Calculated properties

amorphous In-Zn-O with In:Zn = 1:1, In atom (neighbours O at 2.16, 2.19, 2.22, 2.22, 2.25 and 2.31 Å; nearest metal Zn at 3.33 Å; 5.82 Å from the defect) at an O vacancy (charge +1; the missing O was bonded to 4 In; nearest metals In at 1.9 Å, In at 2.2 Å, In at 2.7 Å, In at 2.7 Å and Zn at 3.1 Å) by LAK on r2SCAN geometries (remark: not checked against measurements; a learned potential made the glass; it may ionize in a larger cell; the isotropic part lacks core polarization; this form is never the stable one in HSE06) => isotropic ¹¹⁵In HFCC 83.0 MHz, smallest-magnitude principal value of the ¹¹⁵In hyperfine tensor 82.0 MHz, ¹¹⁵In A-tensor principal value (middle by absolute value) 82.0 MHz, ¹¹⁵In hyperfine interaction along the principal axis of strongest coupling 86.0 MHz
amorphous In-Ga-O with In:Ga = 1:5, In atom (neighbours O at 2.09, 2.12, 2.17, 2.22, 2.24 and 2.32 Å; nearest metal Ga at 3.21 Å; 3.74 Å from the defect) at an O vacancy holding one H (charge 0; as H on metal; the missing O was bonded to 1 In and 2 Ga; nearest metals In at 1.9 Å, Ga at 2.0 Å, Ga at 2.3 Å, Ga at 3.2 Å and Ga at 3.6 Å) by LAK on r2SCAN geometries (remark: not checked against measurements; a learned potential made the glass; the isotropic part lacks core polarization; this form is never the stable one in HSE06) => isotropic ¹¹⁵In HFCC -23.9 MHz, smallest-magnitude principal value of the ¹¹⁵In hyperfine tensor -23.3 MHz, ¹¹⁵In A-tensor principal value (middle by absolute value) -23.7 MHz, ¹¹⁵In hyperfine interaction along the principal axis of strongest coupling -24.7 MHz
non-crystalline In–Ga–Zn oxide with [In]:[Ga]:[Zn] = 1:1:2, In atom (neighbours O at 2.07, 2.12, 2.16, 2.26 and 2.40 Å; nearest metal Ga at 2.85 Å; 2.25 Å from the defect) at an O vacancy (charge +1; the missing O was bonded to 1 In and 2 Ga; nearest metals Ga at 1.8 Å, In at 2.3 Å, Ga at 3.0 Å, Zn at 3.1 Å and Ga at 3.4 Å) by DFT (r2SCAN) (remark: not checked against measurements; a learned potential made the glass; it may ionize in a larger cell; this method's Ga and In couplings were 30 to 70% too small in two measured radicals; the isotropic part lacks core polarization; this form is never the stable one in HSE06) => isotropic ¹¹⁵In HFCC 1051 MHz, smallest-magnitude principal value of the ¹¹⁵In hyperfine tensor 1017 MHz, ¹¹⁵In A-tensor principal value (middle by absolute value) 1021 MHz, ¹¹⁵In hyperfine interaction along the principal axis of strongest coupling 1115 MHz
non-crystalline In–Ga–Zn oxide with [In]:[Ga]:[Zn] = 3:2:1, In atom (neighbours O at 2.06, 2.07, 2.10, 2.10 and 2.48 Å; nearest metal Ga at 3.02 Å; 2.33 Å from the defect) at an O vacancy (charge +1; the missing O was bonded to 3 In and 1 Ga; nearest metals Ga at 1.5 Å, In at 1.9 Å, In at 2.3 Å, In at 2.9 Å and Ga at 3.7 Å) by HSE06 on r2SCAN geometries (remark: not checked against measurements; a learned potential made the glass; this method's Ga and In couplings were 30 to 70% too small in two measured radicals; the isotropic part lacks core polarization; this form is never the stable one in HSE06) => isotropic ¹¹⁵In HFCC -15.4 MHz, smallest-magnitude principal value of the ¹¹⁵In hyperfine tensor -7.2 MHz, ¹¹⁵In A-tensor principal value (middle by absolute value) -19.3 MHz, ¹¹⁵In hyperfine interaction along the principal axis of strongest coupling -19.6 MHz
non-crystalline In–Ga–Zn oxide with [In]:[Ga]:[Zn] = 1:3:2, In atom (neighbours O at 2.06, 2.08, 2.12, 2.14 and 2.32 Å; nearest metal In at 3.24 Å; 4.77 Å from the defect) at an O vacancy (charge +1; the missing O was bonded to 2 Ga and 1 Zn; nearest metals Ga at 1.7 Å, Ga at 1.7 Å, Zn at 2.6 Å, Ga at 3.3 Å and Zn at 3.5 Å) by HSE06 on r2SCAN geometries (remark: not checked against measurements; a learned potential made the glass; this method's Ga and In couplings were 30 to 70% too small in two measured radicals; the isotropic part lacks core polarization; this form is never the stable one in HSE06) => isotropic ¹¹⁵In HFCC 67.0 MHz, smallest-magnitude principal value of the ¹¹⁵In hyperfine tensor 63.9 MHz, ¹¹⁵In A-tensor principal value (middle by absolute value) 64.1 MHz, ¹¹⁵In hyperfine interaction along the principal axis of strongest coupling 73.0 MHz
amorphous InGaZnO4 of low density (4.75 g/cm³), In atom (neighbours O at 2.09, 2.09, 2.14, 2.15 and 2.20 Å; nearest metal Ga at 2.79 Å; 4.57 Å from the defect) at an O vacancy (charge +1; the missing O was bonded to 1 In and 2 Ga; nearest metals Ga at 1.9 Å, In at 2.2 Å, Ga at 2.6 Å, Zn at 3.2 Å and Zn at 3.3 Å) by LAK on r2SCAN geometries (remark: not checked against measurements; a learned potential made the glass; the isotropic part lacks core polarization; this form is never the stable one in HSE06) => isotropic ¹¹⁵In HFCC 128 MHz, smallest-magnitude principal value of the ¹¹⁵In hyperfine tensor 124 MHz, ¹¹⁵In A-tensor principal value (middle by absolute value) 124 MHz, ¹¹⁵In hyperfine interaction along the principal axis of strongest coupling 135 MHz
amorphous In-Zn oxide (In:Zn = 5:1), In atom (neighbours O at 2.01, 2.07, 2.08 and 2.13 Å; nearest metal In at 3.19 Å; 2.87 Å from the defect) at an O vacancy (charge +1; the missing O was bonded to 3 In and 1 Zn; nearest metals In at 1.7 Å, Zn at 2.4 Å, In at 2.7 Å, In at 2.9 Å and In at 2.9 Å) by HSE06 on r2SCAN geometries (remark: not checked against measurements; a learned potential made the glass; it may ionize in a larger cell; this method's Ga and In couplings were 30 to 70% too small in two measured radicals; the isotropic part lacks core polarization; this form is never the stable one in HSE06) => isotropic ¹¹⁵In HFCC 183 MHz, smallest-magnitude principal value of the ¹¹⁵In hyperfine tensor 181 MHz, ¹¹⁵In A-tensor principal value (middle by absolute value) 182 MHz, ¹¹⁵In hyperfine interaction along the principal axis of strongest coupling 185 MHz
non-crystalline In–Ga–Zn oxide with [In]:[Ga]:[Zn] = 2:3:1, metal with the most spin at an O vacancy (charge +1) by HSE06 on r2SCAN geometries (remark: not checked against measurements; a learned potential made the glass; this method's Ga and In couplings were 30 to 70% too small in two measured radicals; the isotropic part lacks core polarization; such forms are almost never the stable ones; some sites may ionize in a larger cell) => isotropic ¹¹⁵In hyperfine coupling (mean over 9 sites where that is In) 4755 MHz, minimum isotropic ¹¹⁵In hyperfine coupling constant among 9 sites where that atom is In 2281 MHz, isotropic hyperfine coupling constant (hfcc) of indium-115, maximum for the 9 sites in which that atom is indium 7023 MHz, scatter (1σ) of the isotropic ¹¹⁵In hyperfine coupling (over 9 sites where that is In) 1876 MHz, isotropic ⁶⁹Ga hyperfine coupling (mean over 16 sites where that is Ga) 1934 MHz, isotropic ⁶⁹Ga hyperfine coupling (lowest of 16 sites where that is Ga) 818 MHz
non-crystalline In–Ga–Zn oxide with [In]:[Ga]:[Zn] = 1:2:1, In atom (neighbours O at 2.13, 2.13, 2.14, 2.16, 2.22 and 2.44 Å; nearest metal Zn at 3.02 Å; 3.61 Å from the defect) at an O vacancy (charge +1; the missing O was bonded to 3 Ga; nearest metals Ga at 1.8 Å, Ga at 1.9 Å, Ga at 2.1 Å, Zn at 2.7 Å and Ga at 3.6 Å) by LAK on r2SCAN geometries (remark: not checked against measurements; a learned potential made the glass; the isotropic part lacks core polarization; this form is never the stable one in HSE06) => isotropic ¹¹⁵In HFCC 41.0 MHz, smallest-magnitude principal value of the ¹¹⁵In hyperfine tensor 38.2 MHz, ¹¹⁵In A-tensor principal value (middle by absolute value) 38.8 MHz, ¹¹⁵In hyperfine interaction along the principal axis of strongest coupling 46.0 MHz
non-crystalline In–Ga–Zn oxide with [In]:[Ga]:[Zn] = 2:1:3, In atom (neighbours O at 2.12, 2.13, 2.17 and 2.26 Å; nearest metal In at 3.16 Å; 2.06 Å from the defect) with the most spin in its sphere at an O vacancy (charge +1; the missing O was bonded to 2 In and 1 Zn; nearest metals In at 2.1 Å, In at 2.3 Å, Zn at 2.3 Å, In at 3.0 Å and In at 3.2 Å) by HSE06 on r2SCAN geometries (remark: not checked against measurements; a learned potential made the glass; this method's Ga and In couplings were 30 to 70% too small in two measured radicals; the isotropic part lacks core polarization; this form is never the stable one in HSE06) => isotropic ¹¹⁵In HFCC 3542 MHz, smallest-magnitude principal value of the ¹¹⁵In hyperfine tensor 3458 MHz, ¹¹⁵In A-tensor principal value (middle by absolute value) 3459 MHz, ¹¹⁵In hyperfine interaction along the principal axis of strongest coupling 3707 MHz
amorphous In-Ga oxide (In:Ga = 1:2), In atom (neighbours O at 2.06, 2.07, 2.09, 2.33 and 2.40 Å; nearest metal Ga at 3.06 Å; 2.02 Å from the defect) at an O vacancy (charge +1; the missing O was bonded to 1 In and 2 Ga; nearest metals Ga at 1.8 Å, Ga at 1.9 Å, In at 2.0 Å, Ga at 3.0 Å and Ga at 3.3 Å) by HSE06 on r2SCAN geometries (remark: not checked against measurements; a learned potential made the glass; this method's Ga and In couplings were 30 to 70% too small in two measured radicals; the isotropic part lacks core polarization; this form is never the stable one in HSE06) => isotropic ¹¹⁵In HFCC 869 MHz, smallest-magnitude principal value of the ¹¹⁵In hyperfine tensor 841 MHz, ¹¹⁵In A-tensor principal value (middle by absolute value) 845 MHz, ¹¹⁵In hyperfine interaction along the principal axis of strongest coupling 920 MHz
non-crystalline In–Ga–Zn oxide with [In]:[Ga]:[Zn] = 3:1:1, In atom (neighbours O at 2.04, 2.06 and 2.12 Å; H at 2.29 Å; nearest metal In at 3.23 Å; 2.07 Å from the defect) with the most spin in its sphere at an O vacancy holding one H (charge 0; as H on metal; the missing O was bonded to 4 In; nearest metals In at 2.1 Å, In at 2.1 Å, In at 2.6 Å, In at 2.6 Å and In at 2.9 Å) by HSE06 on r2SCAN geometries (remark: not checked against measurements; a learned potential made the glass; it may ionize in a larger cell; this method's Ga and In couplings were 30 to 70% too small in two measured radicals; the isotropic part lacks core polarization; this form is never the stable one in HSE06) => isotropic ¹¹⁵In HFCC 4560 MHz, smallest-magnitude principal value of the ¹¹⁵In hyperfine tensor 4457 MHz, ¹¹⁵In A-tensor principal value (middle by absolute value) 4462 MHz, ¹¹⁵In hyperfine interaction along the principal axis of strongest coupling 4760 MHz
non-crystalline In–Ga–Zn oxide with [In]:[Ga]:[Zn] = 5:1:6, In atom (neighbours O at 2.08, 2.10, 2.12, 2.17 and 2.18 Å; nearest metal In at 3.09 Å; 4.69 Å from the defect) at an O vacancy (charge +1; the missing O was bonded to 4 Zn; nearest metals Zn at 1.8 Å, Zn at 1.8 Å, Zn at 1.9 Å, Zn at 2.1 Å and Ga at 3.4 Å) by DFT (r2SCAN) (remark: not checked against measurements; a learned potential made the glass; it may ionize in a larger cell; this method's Ga and In couplings were 30 to 70% too small in two measured radicals; the isotropic part lacks core polarization; this form is never the stable one in HSE06) => isotropic ¹¹⁵In HFCC 122 MHz, smallest-magnitude principal value of the ¹¹⁵In hyperfine tensor 118 MHz, ¹¹⁵In A-tensor principal value (middle by absolute value) 119 MHz, ¹¹⁵In hyperfine interaction along the principal axis of strongest coupling 128 MHz
amorphous In-Zn-O with In:Zn = 1:2, In atom (neighbours O at 2.12, 2.13, 2.13, 2.15 and 2.16 Å; nearest metal Zn at 2.93 Å; 2.58 Å from the defect) at an O vacancy (charge +1; the missing O was bonded to 2 In and 2 Zn; nearest metals Zn at 2.1 Å, Zn at 2.2 Å, In at 2.3 Å, In at 2.6 Å and Zn at 3.3 Å) by HSE06 on r2SCAN geometries (remark: not checked against measurements; a learned potential made the glass; it may ionize in a larger cell; this method's Ga and In couplings were 30 to 70% too small in two measured radicals; the isotropic part lacks core polarization; this form is never the stable one in HSE06) => isotropic ¹¹⁵In HFCC 60.0 MHz, smallest-magnitude principal value of the ¹¹⁵In hyperfine tensor 58.1 MHz, ¹¹⁵In A-tensor principal value (middle by absolute value) 58.6 MHz, ¹¹⁵In hyperfine interaction along the principal axis of strongest coupling 63.4 MHz
non-crystalline In–Ga–Zn oxide with [In]:[Ga]:[Zn] = 1:4:1, In atom (neighbours O at 2.06, 2.11, 2.14, 2.19, 2.23 and 2.49 Å; nearest metal Ga at 3.07 Å; 3.96 Å from the defect) at an O vacancy (charge +1; the missing O was bonded to 2 Ga; nearest metals Ga at 1.9 Å, Ga at 2.4 Å, Zn at 2.7 Å, Ga at 2.9 Å and Zn at 3.0 Å) by LAK on r2SCAN geometries (remark: not checked against measurements; a learned potential made the glass; the isotropic part lacks core polarization; this form is never the stable one in HSE06) => isotropic ¹¹⁵In HFCC 72.1 MHz, smallest-magnitude principal value of the ¹¹⁵In hyperfine tensor 70.8 MHz, ¹¹⁵In A-tensor principal value (middle by absolute value) 71.0 MHz, ¹¹⁵In hyperfine interaction along the principal axis of strongest coupling 74.3 MHz
non-crystalline In–Ga–Zn oxide with [In]:[Ga]:[Zn] = 4:1:1, In atom (neighbours O at 2.05, 2.06, 2.06 and 2.32 Å; H at 2.35 Å; nearest metal Ga at 3.15 Å; 2.35 Å from the defect) at an O vacancy holding one H (charge 0; as H on metal; the missing O was bonded to 3 In and 1 Ga; nearest metals In at 2.1 Å, In at 2.4 Å, Ga at 2.6 Å, In at 3.0 Å and In at 3.0 Å) by DFT (r2SCAN) (remark: not checked against measurements; a learned potential made the glass; this method's Ga and In couplings were 30 to 70% too small in two measured radicals; the isotropic part lacks core polarization; this form is never the stable one in HSE06) => isotropic ¹¹⁵In HFCC 312 MHz, smallest-magnitude principal value of the ¹¹⁵In hyperfine tensor 270 MHz, ¹¹⁵In A-tensor principal value (middle by absolute value) 275 MHz, ¹¹⁵In hyperfine interaction along the principal axis of strongest coupling 389 MHz
non-crystalline In–Ga–Zn oxide with [In]:[Ga]:[Zn] = 10:1:1, In atom (neighbours O at 2.04, 2.05 and 2.09 Å; nearest metal Ga at 3.31 Å; 1.66 Å from the defect) with the most spin in its sphere at an O vacancy (charge +1; the missing O was bonded to 3 In; nearest metals In at 1.7 Å, In at 2.2 Å, In at 2.3 Å, In at 3.2 Å and In at 3.6 Å) by HSE06 on r2SCAN geometries (remark: not checked against measurements; a learned potential made the glass; this method's Ga and In couplings were 30 to 70% too small in two measured radicals; the isotropic part lacks core polarization; this form is never the stable one in HSE06) => isotropic ¹¹⁵In HFCC 3597 MHz, smallest-magnitude principal value of the ¹¹⁵In hyperfine tensor 3489 MHz, ¹¹⁵In A-tensor principal value (middle by absolute value) 3492 MHz, ¹¹⁵In hyperfine interaction along the principal axis of strongest coupling 3809 MHz
non-crystalline In–Ga–Zn oxide with [In]:[Ga]:[Zn] = 1:1:4, In atom (neighbours O at 2.00, 2.09, 2.10 and 2.11 Å; nearest metal Zn at 3.15 Å; 2.5 Å from the defect) at an O vacancy (charge +1; the missing O was bonded to 1 In, 1 Ga and 2 Zn; nearest metals Ga at 1.8 Å, Zn at 2.2 Å, In at 2.5 Å, Zn at 2.6 Å and Zn at 3.2 Å) by HSE06 on r2SCAN geometries (remark: not checked against measurements; a learned potential made the glass; this method's Ga and In couplings were 30 to 70% too small in two measured radicals; the isotropic part lacks core polarization; this form is never the stable one in HSE06) => isotropic ¹¹⁵In HFCC 52.2 MHz, smallest-magnitude principal value of the ¹¹⁵In hyperfine tensor 47.6 MHz, ¹¹⁵In A-tensor principal value (middle by absolute value) 48.9 MHz, ¹¹⁵In hyperfine interaction along the principal axis of strongest coupling 60.1 MHz
amorphous In-Zn-O with In:Zn = 2:1, In atom (neighbours O at 2.12, 2.15, 2.16, 2.17 and 2.19 Å; nearest metal Zn at 3.05 Å; 4.79 Å from the defect) at an O vacancy (charge +1; the missing O was bonded to 2 In and 1 Zn; nearest metals Zn at 2.0 Å, In at 2.0 Å, In at 2.0 Å, In at 3.6 Å and Zn at 3.6 Å) by LAK on r2SCAN geometries (remark: not checked against measurements; a learned potential made the glass; the structure isn't a minimum in HSE06; it may ionize in a larger cell; the isotropic part lacks core polarization; this form is never the stable one in HSE06) => isotropic ¹¹⁵In HFCC 53.7 MHz, smallest-magnitude principal value of the ¹¹⁵In hyperfine tensor 53.0 MHz, ¹¹⁵In A-tensor principal value (middle by absolute value) 53.4 MHz, ¹¹⁵In hyperfine interaction along the principal axis of strongest coupling 54.5 MHz
amorphous In-Ga-O with In:Ga = 3:1, In atom (neighbours O at 2.08, 2.09, 2.17, 2.17, 2.25 and 2.33 Å; nearest metal Ga at 3.38 Å; 4.96 Å from the defect) at an O vacancy (charge +1; the missing O was bonded to 2 In and 1 Ga; nearest metals Ga at 1.8 Å, In at 2.1 Å, In at 2.7 Å, In at 2.9 Å and In at 3.7 Å) by DFT (r2SCAN) (remark: not checked against measurements; a learned potential made the glass; this method's Ga and In couplings were 30 to 70% too small in two measured radicals; the isotropic part lacks core polarization; this form is never the stable one in HSE06) => isotropic ¹¹⁵In HFCC 75.1 MHz, smallest-magnitude principal value of the ¹¹⁵In hyperfine tensor 72.0 MHz, ¹¹⁵In A-tensor principal value (middle by absolute value) 73.1 MHz, ¹¹⁵In hyperfine interaction along the principal axis of strongest coupling 80.1 MHz
non-crystalline In–Ga–Zn oxide with [In]:[Ga]:[Zn] = 4:2:3, In atom (neighbours O at 2.10, 2.11, 2.18, 2.21 and 2.32 Å; nearest metal In at 3.09 Å; 2.02 Å from the defect) at an O vacancy (charge +1; the missing O was bonded to 2 In and 1 Ga; nearest metals Ga at 1.7 Å, In at 2.0 Å, In at 2.1 Å, In at 3.1 Å and Ga at 3.2 Å) by DFT (r2SCAN) (remark: not checked against measurements; a learned potential made the glass; this method's Ga and In couplings were 30 to 70% too small in two measured radicals; the isotropic part lacks core polarization; this form is never the stable one in HSE06) => isotropic ¹¹⁵In HFCC 624 MHz, smallest-magnitude principal value of the ¹¹⁵In hyperfine tensor 591 MHz, ¹¹⁵In A-tensor principal value (middle by absolute value) 594 MHz, ¹¹⁵In hyperfine interaction along the principal axis of strongest coupling 687 MHz
amorphous In-Zn-O with In:Zn = 1:3, In atom (neighbours O at 2.07, 2.10, 2.13, 2.19 and 2.27 Å; nearest metal Zn at 2.98 Å; 4.03 Å from the defect) at an O vacancy (charge +1; the missing O was bonded to 2 In and 2 Zn; nearest metals Zn at 1.8 Å, In at 2.1 Å, Zn at 2.2 Å, In at 2.9 Å and Zn at 3.0 Å) by LAK on r2SCAN geometries (remark: not checked against measurements; a learned potential made the glass; it may ionize in a larger cell; the isotropic part lacks core polarization; this form is never the stable one in HSE06) => isotropic ¹¹⁵In HFCC 40.9 MHz, smallest-magnitude principal value of the ¹¹⁵In hyperfine tensor 39.2 MHz, ¹¹⁵In A-tensor principal value (middle by absolute value) 39.6 MHz, ¹¹⁵In hyperfine interaction along the principal axis of strongest coupling 43.9 MHz
amorphous In-Ga-Zn oxide (In:Ga:Zn = 3:1:2), In atom (neighbours O at 2.14, 2.16, 2.18, 2.30, 2.39 and 2.54 Å; nearest metal In at 3.04 Å; 4.88 Å from the defect) at an O vacancy (charge +1; the missing O was bonded to 3 In and 1 Ga; nearest metals In at 2.0 Å, In at 2.2 Å, In at 2.3 Å, Ga at 2.9 Å and Zn at 3.2 Å) by HSE06 on r2SCAN geometries (remark: not checked against measurements; a learned potential made the glass; this method's Ga and In couplings were 30 to 70% too small in two measured radicals; the isotropic part lacks core polarization; this form is never the stable one in HSE06) => isotropic ¹¹⁵In HFCC 52.3 MHz, smallest-magnitude principal value of the ¹¹⁵In hyperfine tensor 51.8 MHz, ¹¹⁵In A-tensor principal value (middle by absolute value) 52.2 MHz, ¹¹⁵In hyperfine interaction along the principal axis of strongest coupling 52.8 MHz
non-crystalline In–Ga–Zn oxide with [In]:[Ga]:[Zn] = 1:3:6, In atom (neighbours O at 2.06, 2.09, 2.15, 2.15 and 2.20 Å; nearest metal Zn at 2.97 Å; 5.11 Å from the defect) at an O vacancy holding one H (charge 0; as H on metal; the missing O was bonded to 1 In, 2 Ga and 1 Zn; nearest metals Ga at 1.7 Å, Ga at 1.9 Å, Zn at 1.9 Å, In at 2.6 Å and Ga at 3.2 Å) by LAK on r2SCAN geometries (remark: not checked against measurements; a learned potential made the glass; the isotropic part lacks core polarization; this form is never the stable one in HSE06) => isotropic ¹¹⁵In HFCC 67.1 MHz, smallest-magnitude principal value of the ¹¹⁵In hyperfine tensor 64.1 MHz, ¹¹⁵In A-tensor principal value (middle by absolute value) 64.6 MHz, ¹¹⁵In hyperfine interaction along the principal axis of strongest coupling 72.7 MHz